crystal, case, functional, remark, Bader charge of the reacting O atom at the transition state [e], Bader charge of the reacting Si atom at the transition state [e], Bader charge of the reacting Ga atom at the transition state [e], Bader charge of the reacting Cl atom at the transition state [e]
amorphous HfO2 with 6.7 OH per nm², "reaction O-[C3H9Si]* + GaCl3 → O-GaCl2* + [C3H9Si]Cl at a full inhibitor layer of (dimethylamino)trimethylsilane (bound by SiMe3(NMe2) + H* → SiC3H9* + C2H7N; 2.5 per nm²), less one molecule per cell,, 1.19 nm² cell", r2SCAN+rVV10, one patch of a glass that a learned potential made, -1.39, 2.90, 1.73, -0.65